Ru<sub>2</sub>YSi<sub>2</sub> (space group I4/mmm); phonons alone in r²SCAN, at 300 K; electronic mean free path ℓ at T = 300 K calculated with r²SCAN: 9.1 nm
Au<sub>2</sub>TmEr (space group Fm-3m); phonons alone in r²SCAN, at 300 K; electronic mean free path ℓ at T = 300 K calculated with r²SCAN: 5.3 nm
Au<sub>2</sub>Ta (space group I4/mmm); phonons alone in r²SCAN, at 300 K; electronic mean free path ℓ at T = 300 K calculated with r²SCAN: 9.0 nm
Au<sub>2</sub>Sc (space group I4/mmm); phonons alone in r²SCAN, at 300 K; electronic mean free path ℓ at T = 300 K calculated with r²SCAN: 16.7 nm
CrB-type vanadium monoboride; phonons alone in r²SCAN, at 300 K; electronic mean free path ℓ at T = 300 K calculated with r²SCAN: 14.6 nm
Nb<sub>2</sub>ZrC<sub>2</sub> (space group Immm); phonons alone in r²SCAN, at 300 K; electronic mean free path ℓ at T = 300 K calculated with r²SCAN: 10.4 nm
RhRe (space group Pnma); phonons alone in r²SCAN, at 300 K; electronic mean free path ℓ at T = 300 K calculated with r²SCAN: 7.4 nm